Computed values

MoMnSe4 (C2/m) by rev-vdW-DF2 => near-Fermi-level density of states (DOS, window half-width ≈ 0.2 eV) 0.629 states/eV per atom, spin polarization ratio near the Fermi energy 11.06 %, maximum site-projected spin moment 2.417 Bohr magnetons
tetragonal Al2CuCo (I4/mmm, No. 139), -2% [110] uniaxial strain by WC => near-Fermi-level density of states (DOS, window half-width ≈ 0.2 eV) 0.475 states/eV per atom
cubic CdAuY2 (Fm-3m, No. 225) by rev-vdW-DF2 => near-Fermi-level density of states (DOS, window half-width ≈ 0.2 eV) 0.812 states/eV per atom, average electron speed at the Fermi level 3.884 10⁵ m/s
cubic KrF2 (krypton difluoride) (Fm-3m, No. 225), under an applied pressure of 4 GPa by HSEsol+SOC (remark: doubtful: a missing or small moment may come from starting with too little spin, or none) => near-Fermi-level density of states (DOS, window half-width ≈ 0.2 eV) 1.457 states/eV per atom, average electron speed at the Fermi level 0.917 10⁵ m/s
rock-salt yttrium monotelluride by HSE06 => near-Fermi-level density of states (DOS, window half-width ≈ 0.2 eV) 0.479 states/eV per atom, average electron speed at the Fermi level 9.629 10⁵ m/s
monoclinic ReVS4 (Cm, No. 8), under an applied pressure of 4 GPa by MVS => near-Fermi-level density of states (DOS, window half-width ≈ 0.2 eV) 0.342 states/eV per atom
rhombohedral MoNiH6 (R-3m, No. 166) by PBEsol+SOC => near-Fermi-level density of states (DOS, window half-width ≈ 0.2 eV) 0.342 states/eV per atom
cubic Pd4AuY (F-43m, No. 216) by HSE06 (remark: doubtful) => near-Fermi-level density of states (DOS, window half-width ≈ 0.2 eV) 0.436 states/eV per atom